Simulation summary

Na2CdSiO4 (C2221); MACE-MPA-0 (machine-learned potential); heat of formation: -2.2 eV per atom
ordered Cd0.75Hg0.25Te0.5Se0.5 (Pm); DFT (r2SCAN); electron effective mass m*: 0.06 m0
Nb2C (P-3m1); DFT (PBE); mean atomic volume: 14 Å³/atom
ordered Cd0.5Zn0.5S (P3m1), +3% isotropic strain within the (0001) plane; DFT (PBE); mean atomic volume: 24 Å³/atom
NaYBiI (P4/mmm); MACE-MPA-0 (machine-learned potential); lowest optical-branch frequency at the BZ center (negative for an imaginary mode): 47.03 cm-1
Fe2Co3Ni3 (P4mm); DFT (r2SCAN) (remark: doubtful: it includes the strain energy of another functional's geometry); heat of formation: -0.1 eV per atom
ordered Mo0.875W0.125 (Im-3m); SevenNet-0 (machine-learned potential); mean atomic volume: 16 Å³/atom
Na2Au (I4/mcm); DFT (PBEsol); heat of formation: -0.2 eV per atom
ordered NbS1.5Se0.5 (P3m1), at 1.5 GPa; r²SCAN+rVV10; theoretical VBM–CBM gap: 0.0 eV
CaCdPF (P4/nmm); WC; heat of formation: -1.9 eV per atom
Pb2SnTiO6 (P4mm); B3LYP; theoretical VBM–CBM gap: 3.7 eV
Zr3Sc (Pm-3m), shear strain of +2.25% between the [110] and [001] directions; DFT (PBE); DOS at the Fermi level: 1.611 states/eV per atom; strain energy per atom: 1.667 meV per atom; shear stress: 1.048 GPa